Simulation summary

MgCdTe$_{2}$ (P3m1, #156)
functional: r2SCAN+rVV10 shifted to the HSE06 gap
index of refraction at 589 nm for light polarized perpendicular to the c-axis: 2.71
index of refraction along c at a wavelength of 589 nm: 2.68